DFT results

Fe2AlSi [Pm-3m]
functional: r2SCAN
lowest energy change on exchanging the positions of two dissimilar atoms: 0.06 eV

tetragonal ThMn$_2$Si$_2$ [I4/mmm]
functional: r2SCAN
lowest energy change on exchanging the positions of two dissimilar atoms: 2.64 eV

tetragonal Ga$_2$SnTe [I-42d]
functional: r2SCAN
lowest energy change on exchanging the positions of two dissimilar atoms: 0.43 eV

ZrCoSiH [P4/nmm]
functional: r2SCAN
lowest energy change on exchanging the positions of two dissimilar atoms: 2.97 eV